DFT results

Compound  Space group  System  Functional  Remark  Diffusion activation energy Q of Ti along [010] for net transport, not tracer diffusion, at 300 °C [eV]  Base-10 logarithm of the net-transport diffusion coefficient of titanium along [010], as distinct from its tracer value, in cm²/s at 100 °C  Base-10 logarithm of the net-transport diffusion coefficient of titanium along [010], as distinct from its tracer value, in cm²/s at 300 °C  Base-10 logarithm of the net-transport diffusion coefficient of titanium along [010], as distinct from its tracer value, in cm²/s at 400 °C
TiAl₂  Cmmm, no. 65  Al-rich by 0.2 at.%, lattice parameter a smaller than b  PBEsol + transition-state theory with r2SCAN vibrations  the same calculation in r2SCAN missed its lab check on diffusion in compounds; a lower path may exist  3.01  -42.9  -28.7  -24.8